r²SCAN+rVV10 run on Sr3Ir2O7 [Ccce], neutral O vacancy (site 1 of 3), 48-atom cell (remark: doubtful) finished: DOS near E_F (about ±0.4 eV) = 0.510 states/eV per atom
PET-MAD-S 1.6 (machine-learned potential) run on ordered Sn₀.₂₅Ge₀.₇₅ [P3m1, trigonal], P_Ge center (next to 1 Ge and 3 Sn), 1 in 27 finished: substitution energy = -0.1 eV
r2SCAN run on wurtzite silicon carbide, N_C center, 25% N finished: unit-cell parameter a = 3.045 Å, c lattice constant = 5.054 Å, average of the 4 shortest interatomic distances from the doping site = 1.891 Å, atomic volume change ΔΩ/Ω_0 = -1.785 %
r²SCAN+D3(BJ)-ATM run on CuAu-ordered Al₀.₅Ga₀.₅N [P4̄m2, tetragonal], Si_Al center, 1 in 8 finished: calculated maximum gap around the Fermi energy = 3.384 eV, calculated gap between the highest occupied and lowest unoccupied levels = 0.000 eV
HSE06@PBE run on InNa₅S₄ [P2₁/m, monoclinic] finished: calculated energy band gap = 3.0 eV
r2SCAN run on TaHf₃S₃Se₅, Cl_S center (site 3 of 3) in a sheet, 16.7% Cl finished: workfunction = 4.9 eV
PBEsol run on Ca₁₂SiGe₃O₄ [Pmm2, orthorhombic] finished: formation enthalpy = -1.6 eV/atom
BLYP run on ordered TiSi₀.₅Ge₀.₅ [P6̄m2, hexagonal], V_Ge⁰ center, 36-atom cell, from the pure elements (remark: doubtful: it includes the strain energy of another functional's geometry) finished: formation energy E_f = 1.7 eV